Simulation summary

HgCdSSe (Pmm2) (+3.6% biaxial strain in the (001) plane, other dimensions held) was studied in vdW-DF-cx, where its energy difference ΔE with respect to the unstrained lattice equals 26.62 meV per atom and its average in-plane stress (tensile positive) equals 4.096 GPa.

Within PET-OMAD-S (machine-learned potential), L12 SnPt3 (-2.25% biaxial strain in the (110) plane, other dimensions held) is found to have an energy difference ΔE with respect to the unstrained lattice of 24.25 meV per atom and an average in-plane stress (tensile positive) of -11.49 GPa.

Within PET-OMAD-S (machine-learned potential), YInSc5N7 (Cm) (-2% biaxial strain in the (001) plane) is found to have an energy difference ΔE with respect to the unstrained lattice of 12.76 meV per atom and an average in-plane stress (tensile positive) of -8.952 GPa.

Within CHGNet 0.3.0 (machine-learned potential), HgRbF3 (Pm-3m) (+3% biaxial strain in the (001) plane) is found to have an energy difference ΔE with respect to the unstrained lattice of 7.808 meV per atom and an average in-plane stress (tensile positive) of 2.200 GPa.